Calculations on Au6CSi2 (P-62m) (at 16 GPa) with DFT-PBEsol yield a ΔV/V0 of -11.80 %.

With DFT (r2SCAN), we obtain for Bi5Sb3 (No. 160) (at a pressure of 3 GPa) a ΔV/V0 of -7.682 %.

Calculations on Ga2NP (No. 160) (at a pressure of 12 GPa) with DFT-PBE yield a ΔV/V0 of -9.280 %.

Calculations on GeBi2Se2Te2 (I-4m2) (at 2 GPa) with DFT-PBE yield a ΔV/V0 of -4.252 %.

With DFT-PBE, we obtain for Co2Cu (No. 140) (at a pressure of 3 GPa) a ΔV/V0 of -1.770 %.

With DFT-PBE, we obtain for Ba2BiNbO6 (No. 123) (at a pressure of 4 GPa) a ΔV/V0 of -3.098 %.

With DFT-PBE, we obtain for ZrHfO4 (No. 115) (at a pressure of 9 GPa) a ΔV/V0 of -4.609 %.

With DFT-PBEsol, we obtain for Cs2CuSbF6 (No. 123) (at a pressure of 2.5 GPa) a ΔV/V0 of -10.32 %.

Calculations on Cd2Zn3SeTe4 (No. 160) (at a pressure of 1 GPa) with DFT (r2SCAN) yield a ΔV/V0 of -1.991 %.

With DFT-PBEsol, we obtain for GeHfCSn (No. 160) (at a pressure of 2 GPa) a ΔV/V0 of -2.083 %.

With DFT (LDA), we obtain for IrPt2NiSi2 (No. 166) (at a pressure of 8 GPa) a ΔV/V0 of -3.849 %.

Calculations on MgSnSTe (P4/mmm) (at 1.5 GPa) with DFT-PBE yield a ΔV/V0 of -2.821 %.

Calculations on Sn2ZrTiO6 (No. 99) (at a pressure of 2 GPa) with DFT-PBE yield a ΔV/V0 of -3.268 %.

Calculations on In2Al4N3Sb3 (No. 156) (at a pressure of 4 GPa) with r2SCAN+rVV10 yield a ΔV/V0 of -4.720 %.

With DFT-PBE, we obtain for high-temperature hexagonal CsCuCl3 (at a pressure of 3 GPa) a ΔV/V0 of -13.01 %.

Calculations on CaPbTi2O6 (P4mm) (at 2.5 GPa) with DFT-PBE yield a ΔV/V0 of -7.559 %.

Calculations on Sr2Hg2CTe (No. 174) (at a pressure of 0.5 GPa) with DFT-PBE yield a ΔV/V0 of -1.336 %.

Calculations on In2GaAlS6 (No. 187) (at a pressure of 1 GPa) with DFT-PBE yield a ΔV/V0 of -1.297 %.

Calculations on MnMoN2 (No. 187) (at a pressure of 12 GPa) with DFT-PBEsol yield a ΔV/V0 of -3.314 %.

With DFT-PBE, we obtain for RuCoNiSi6 (No. 156) (at a pressure of 15 GPa) a ΔV/V0 of -7.523 %.

With DFT-PBEsol, we obtain for ScCdInO4 (No. 160) (at a pressure of 10 GPa) a ΔV/V0 of -5.802 %.

Calculations on MgCdS2 (No. 156) (at a pressure of 8 GPa) with DFT (LDA) yield a ΔV/V0 of -9.587 %.

Calculations on PtCo3SiS2 (No. 166) (at a pressure of 15 GPa) with DFT-PBEsol yield a ΔV/V0 of -8.519 %.

With DFT-PBE, we obtain for YAgOS (No. 119) (at a pressure of 6 GPa) a ΔV/V0 of -6.461 %.

With r2SCAN+D3(BJ), we obtain for TaNbSeSTe2 (No. 156) (at a pressure of 4 GPa) a ΔV/V0 of -7.368 %.

With DFT-PBEsol, we obtain for Ba2ZrTiO6 (No. 123) (at a pressure of 2 GPa) a ΔV/V0 of -1.140 %.

Calculations on PdAuAgBi (R-3m) (at 20 GPa) with DFT-PBE yield a ΔV/V0 of -12.98 %.

With DFT-PBE, we obtain for YScAlN3 (No. 107) (at a pressure of 9 GPa) a ΔV/V0 of -4.739 %.

Calculations on 2H-MoTe2 (No. 194) (at a pressure of 1 GPa) with rev-vdW-DF2 yield a ΔV/V0 of -2.454 %.

With DFT (r2SCAN), we obtain for TiCrP (P-62m) (at 15 GPa) a ΔV/V0 of -5.890 %.

With DFT-PBEsol, we obtain for 2H-Ge (at a pressure of 4.5 GPa) a ΔV/V0 of -5.713 %.

With DFT-PBEsol, we obtain for RuCoNi2Si8 (No. 160) (at a pressure of 4 GPa) a ΔV/V0 of -2.162 %.